Within rev-vdW-DF2, MgIn2S4 (P63mc) (-1% uniaxial strain along [1-100]) is found to have a computed band gap of 0.48 eV. Re3Pd5 (No. 10) (cell parameters taken from Mn3Pd5) was studied in PBEsol+DMFT, where its largest lasting moment of a d shell in the paramagnet equals 0.037 μB, its largest instantaneous moment of a d shell equals 0.807 μB and its mass enhancement of the quasiparticles equals 1.023. Within SG4, HgCdSTe (No. 160) ((0001) in-plane biaxial strain of +2%) is found to have an energy relative to the unstrained cell of 5.064 meV/atom and a mean in-plane stress, positive in tension of 1.411 GPa. Within TM, Tl2SeCl4Br2 (I4/mmm) is found to have a hole mass (harmonic mean over directions) of 2.983 m_e.